Computed values

We ran rev-vdW-DF2 on a bilayer of MoSSe (Se-Mo-S from the bottom) on MoSSe (S-Mo-Se from the bottom) midway between AbA BcB and AbA CaC stacking (at -4% biaxial strain, sites lettered from the bottom, anions in capitals) (remark: not checked against measurements; sensitive to the choice of valence shells) and found that its energy relative to AbA BcB stacking is 12.30 meV per unit cell and its interlayer spacing between the facing atomic planes is 3.379 Å.